{"formula": "orthorhombic Nb2TiZrSi4", "sg": "Pmmn", "case": "2:2 superlattice", "xc": "GGA-PBE", "calculated density [g/cc]": 5.620, "average nearest-neighbor distance [Å]": 2.606, "unit cell dimension a [Å]": 3.660, "lattice constant b [Å]": 4.662, "unit-cell edge length c [Å]": 15.14, "average distance between Ti and its 12 nearest neighbours [Å]": 2.841}
{"formula": "hexagonal GaAlNb4C2", "sg": "P-6m2", "case": "1:1 superlattice", "xc": "GGA-PBE", "calculated density [g/cc]": 7.011, "average nearest-neighbor distance [Å]": 2.352, "unit cell dimension a [Å]": 3.126, "unit-cell edge length c [Å]": 13.78, "average distance between Ga and its 12 nearest neighbours [Å]": 2.983, "average distance between Al and its 12 nearest neighbours [Å]": 3.002}
{"formula": "fcc Ag", "measured": "density 10.5 g/cm³ (pure), a = 4.09 Å (fcc, in calcined multiphase oxide composite powder, XRD Rietveld refinement)", "xc": "GGA-PBEsol", "calculated density [g/cc]": 10.78, "average nearest-neighbor distance [Å]": 2.864, "unit cell dimension a [Å]": 4.051, "average distance between Ag and its 12 nearest neighbours [Å]": 2.864}
{"formula": "trigonal Al2Ga2SiCO2", "sg": "P3m1", "case": "2:2 superlattice", "xc": "GGA-PBEsol", "calculated density [g/cc]": 4.019, "average nearest-neighbor distance [Å]": 1.998, "unit cell dimension a [Å]": 3.172, "unit-cell edge length c [Å]": 25.18, "average distance between C and its 4 nearest neighbours [Å]": 1.901, "average distance between Si and its 4 nearest neighbours [Å]": 2.656}
{"formula": "orthorhombic SnCs2GeI4Br2", "sg": "Pmmm", "case": "1:1 superlattice", "xc": "GGA-PBEsol", "calculated density [g/cc]": 4.663, "average nearest-neighbor distance [Å]": 3.125, "unit cell dimension a [Å]": 5.616, "lattice constant b [Å]": 8.045, "unit-cell edge length c [Å]": 8.864, "average distance between Ge and its 6 nearest neighbours [Å]": 2.937}
{"formula": "tetragonal Al2SbAs", "sg": "P-4m2", "case": "2:2 superlattice", "xc": "GGA-PBEsol", "calculated density [g/cc]": 4.004, "average nearest-neighbor distance [Å]": 2.549, "unit cell dimension a [Å]": 4.197, "unit-cell edge length c [Å]": 11.80, "average distance between Sb and its 4 nearest neighbours [Å]": 2.636, "average distance between As and its 4 nearest neighbours [Å]": 2.499}
{"formula": "tetragonal Sn2Cs2IBrCl4", "sg": "P4/mmm", "case": "1:1 superlattice", "xc": "GGA-PBE", "calculated density [g/cc]": 3.648, "average nearest-neighbor distance [Å]": 3.094, "unit cell dimension a [Å]": 5.618, "unit-cell edge length c [Å]": 12.29, "average distance between Br and its 2 nearest neighbours [Å]": 2.936, "average distance between I and its 2 nearest neighbours [Å]": 3.208}
{"formula": "hexagonal Nb2Ta4C3N3", "sg": "P-62m", "case": "1:1 superlattice", "xc": "GGA-PBEsol", "calculated density [g/cc]": 12.50, "average nearest-neighbor distance [Å]": 2.225, "unit cell dimension a [Å]": 5.155, "unit-cell edge length c [Å]": 5.704, "average distance between N and its 6 nearest neighbours [Å]": 2.242, "average distance between C and its 6 nearest neighbours [Å]": 2.224}
{"formula": "monoclinic GaAlIn2P4", "sg": "Pm", "case": "1:1 superlattice", "xc": "GGA-PBE", "calculated density [g/cc]": 3.966, "average nearest-neighbor distance [Å]": 2.429, "unit cell dimension a [Å]": 7.014, "lattice constant b [Å]": 4.051, "unit-cell edge length c [Å]": 7.032, "conventional-cell β [°]": 109.4}
{"formula": "NbMoSSeTe2", "sg": "P3m1", "case": "2 + 2 superlattice", "xc": "rev-vdW-DF2", "calculated density [g/cc]": 6.745, "average nearest-neighbor distance [Å]": 2.600, "unit cell dimension a [Å]": 3.455, "unit-cell edge length c [Å]": 26.44, "average distance between Mo and its 6 nearest neighbours [Å]": 2.622, "average distance between Nb and its 6 nearest neighbours [Å]": 2.663}
{"formula": "Ag5CuInSn", "sg": "Pmm2", "case": "1 + 1 superlattice", "xc": "GGA-PBE", "calculated density [g/cc]": 9.409, "average nearest-neighbor distance [Å]": 2.917, "unit cell dimension a [Å]": 4.732, "lattice constant b [Å]": 5.995, "unit-cell edge length c [Å]": 5.203, "average distance between Sn and its 12 nearest neighbours [Å]": 2.966}
{"formula": "tetragonal Co2WMoTa4", "sg": "P4/mmm", "case": "1:1 superlattice", "xc": "GGA-PBE", "calculated density [g/cc]": 14.72, "average nearest-neighbor distance [Å]": 2.737, "unit cell dimension a [Å]": 4.471, "unit-cell edge length c [Å]": 6.326, "average distance between Mo and its 8 nearest neighbours [Å]": 2.736, "average distance between W and its 8 nearest neighbours [Å]": 2.741}
{"formula": "trigonal Hg4CdZnS2Te4", "sg": "P3m1", "case": "2:2 superlattice", "xc": "GGA-PBE", "calculated density [g/cc]": 6.717, "average nearest-neighbor distance [Å]": 2.704, "unit cell dimension a [Å]": 4.483, "unit-cell edge length c [Å]": 44.16, "average distance between Cd and its 4 nearest neighbours [Å]": 2.721, "average distance between Zn and its 4 nearest neighbours [Å]": 2.647}
{"formula": "MgSn2I3Br3", "sg": "P-31m", "case": "2 + 2 superlattice", "xc": "LDA", "calculated density [g/cc]": 4.958, "average nearest-neighbor distance [Å]": 2.819, "unit cell dimension a [Å]": 7.271, "unit-cell edge length c [Å]": 12.91, "average distance between Br and its 3 nearest neighbours [Å]": 2.857, "average distance between I and its 3 nearest neighbours [Å]": 3.029}
{"formula": "Hf3Zr3O2", "sg": "P321", "case": "1 + 1 superlattice", "xc": "GGA-PBEsol", "calculated density [g/cc]": 10.24, "average nearest-neighbor distance [Å]": 2.232, "unit cell dimension a [Å]": 5.546, "unit-cell edge length c [Å]": 5.118, "average distance between Zr and its 2 nearest neighbours [Å]": 2.261, "average distance between Hf and its 2 nearest neighbours [Å]": 2.215}
{"formula": "cubic HfSiO4", "sg": "F-43m", "measured": "HfSiO4 (hafnon, zircon type, I41/amd): density 7 g/cm³", "xc": "GGA-PBE", "calculated density [g/cc]": 3.207, "average nearest-neighbor distance [Å]": 1.684, "unit cell dimension a [Å]": 8.244, "average distance between Hf and its 4 nearest neighbours [Å]": 1.937}